First-principles data

Ga5P2Sb3 (Imm2), (0 1 0)-oriented surface, 10.3 Å thick film by r2SCAN -> ionization potential 4.92 eV
Ga3CuNiIr (P4mm) by SevenNet-0 (machine-learned potential) (remark: doubtful: it relaxed to a cell whose proportions differ from the given one's by over 8%) -> atomic volume 13.7 Å3/atom
Cu4RbSe3 (P4/mmm), Au-on-Cu substitution, sublattice concentration 1/16 by r2SCAN -> N(E) within ~0.4 eV of EF 0.485 states/eV per atom
InGa2P2Sb (Cm) by HSE06 -> formation energy from the elements -0.34 eV/atom
Y4SbAsSe2 (P2/m), Ga-on-As substitution, sublattice concentration 1/4 by r2SCAN (remark: doubtful) -> substitution energy E_sub 2.10 eV
Be25As2Te27 (R3m), distant dopant pair by r2SCAN (remark: doubtful: the cell, or its vacuum, may be too small for this result) -> pair binding energy (negative = bound) -0.269 eV
Cd3Mg5S8 (P-4), Au-on-Cd substitution (site 1 of 2), sublattice concentration 1/6 by r2SCAN -> substitution energy E_sub 2.85 eV
Ca2RaSb2 (P-3m1), Te-on-Sb substitution, sublattice concentration 1/12 by AM05 -> max. atomic spin moment ms 0.026 Bohr magnetons
SrClBr (P4/nmm), neutral vacancy on the Cl sublattice, 24-atom supercell by evGW0@r2SCAN -> computed widest DOS gap near the Fermi level EF 3.366 eV, computed HOMO-LUMO energy gap ΔEHL 2.210 eV
Bi2Li2SeS (Pm) by PBEsol -> atomic volume 25.1 Å3/atom
Ti3Rh2In3 (P-62m), Ta substituting for Ti, 1 in 9 by vdW-DF-cx -> N(E) within ~0.4 eV of EF 0.678 states/eV per atom
Sn2NiMg (Cmmm), (1 0 0)-oriented surface, 9.2 Å thick film by LDA (remark: doubtful: it includes the strain energy of another functional's geometry) -> γ_surf 0.93 J m⁻²